Simulation summary

compound, system, theory, remark, energy needed to release the adsorbed product into the gas phase [eV]
α-cristobalite SiO2(101) with 4.9 single silanols per nm², "reaction O-Hf(NEtMe)3* + N2H4 → O-Hf(NEtMe)2(NHNH2)* + HNEtMe (co-reactant's ligand exchange; following O-H* + Hf(NEtMe)4 → O-Hf(NEtMe)3* + HNEtMe; the grafted Hf is bonded to one O and one OH of the surface), 1.63 nm² cell", RPBE//r2SCAN+rVV10, not checked against measurements; includes a rearrangement after desorption; other bonds change too, -1.12